orthorhombic Mn5LiO6 (space group No. 21) / r2SCAN+U / D_calc: 4.27 g/cm³ / energy relative to the most stable decomposition products: 89 meV atom⁻¹
rhombohedral SnW5Ta4 (space group No. 166) / DFT-r2SCAN / volume: 17 A^3/atom
orthorhombic HgK3I5 (space group No. 36) / r2SCAN+rVV10 / volume: 45 A^3/atom
triclinic HgCrB2F8 (space group No. 2) / r2SCAN+rVV10 / D_calc: 4.13 g/cm³ / energy relative to the most stable decomposition products: 55 meV atom⁻¹ / E_coh: 4.69 eV per atom
orthorhombic Ni3Mg5Sb (space group No. 21), ISPIN = 1 / DFT-r2SCAN / ΔEf: -0.2 eV per atom
Mn3Al4Si3N10 (space group C2) / DFT-r2SCAN / ΔEf: -1.2 eV per atom
orthorhombic PdNiCsF5 (space group No. 74) / r2SCAN+rVV10 / largest atomic magnetic moment: 1.69 μB / spontaneous magnetization: 0.00 T / min(E_non-FM) − EFM: -11 meV per magnetic atom
inverse spinel cadmium orthostannate (space group No. 74) / DFT-r2SCAN / D_calc: 6.91 g/cm³ / energy relative to the most stable decomposition products: 28 meV atom⁻¹ / E_coh: 3.92 eV per atom
tetragonal MoTi5Sb2 (space group No. 132) / DFT-r2SCAN / ΔEf: -0.4 eV per atom
tetragonal ZnCsAsSe4 (space group No. 82) / DFT-HSE06 / calculated band gap: 2.4 eV
orthorhombic Al(CN2)(NH2) (space group No. 24) / DFT-PBE / D_calc: 1.21 g/cm³ / energy relative to the most stable decomposition products: 30 meV atom⁻¹ / E_coh: 5.01 eV per atom
monoclinic Li10Ge5IrO18 (space group No. 5) / DFT-r2SCAN / volume: 9 A^3/atom
triclinic Al3Fe5O12 (space group No. 1) / DFT-r2SCAN / ΔEf: -2.2 eV per atom
Sr2Fe2O5 (space group P4/mmm) / DFT-r2SCAN / D_calc: 5.36 g/cm³ / E_coh: 5.38 eV per atom
tetragonal CuPb2F6 (space group No. 139) / DFT-r2SCAN / calculated band gap: 0.0 eV
RbV2Se2F (space group P4/mmm) / DFT-r2SCAN / transport spin polarization for the optimal current direction: 0.0 % / maximum altermagnetic splitting ΔE_max: 0.00 eV / mean altermagnetic band splitting: 0.000 eV / energy of the lowest non-altermagnetic order relative to the lowest altermagnetic order: -0.5 meV per magnetic atom
monoclinic Ce4Na5Cs7F24 (space group No. 8) / r2SCAN+U (remark: the magnetic order is undecided) / net magnetization: 0.1 μ_B/atom
Zn3Ni4O8 (space group R-3m) / r2SCAN+U / largest atomic magnetic moment: 1.69 μB / spontaneous magnetization: 0.00 T / min(E_non-FM) − EFM: -8 meV per magnetic atom
Na3LiFe4O8 (space group P4332) / r2SCAN+U / net magnetization: 0.0 μ_B/atom
AlTiTaO6 (space group Cm) / DFT-r2SCAN / ΔEf: -3.2 eV per atom
YbIrAs (space group P-62m), no spin / DFT-r2SCAN / D_calc: 13.61 g/cm³ / E_coh: 5.00 eV per atom / DOS at EF: 0.95 per eV per atom
rhombohedral Ir5Ce2B2 (space group No. 166) / DFT-PBE / D_calc: 15.14 g/cm³ / energy relative to the most stable decomposition products: -42 meV atom⁻¹ / E_coh: 7.18 eV per atom / DOS at EF: 0.83 per eV per atom
orthorhombic Rh3Y2Si5 (space group No. 72) / DFT-r2SCAN / volume: 16 A^3/atom
LiFeI4 (space group P-42c) / PBEsol, on the structure from r2SCAN+U / electronic dielectric constant calculated with PBEsol: 5.03